DFT results

[r2SCAN+D4] IBrCl2 in P-1: net spin moment = 0.00 μB/atom
[DFT-r2SCAN] tetragonal LiTlCu₂O₄ in P4₂/mmc: net spin moment = 0.00 μB/atom
[r2SCAN+rVV10] tetragonal BaOs₂As₂ in I4/mmm: net spin moment = 0.00 μB/atom
[r2SCAN+U] monoclinic Cs₃Co₂F₁₀ in Pm (remark: the magnetic order is undecided): net spin moment = 0.20 μB/atom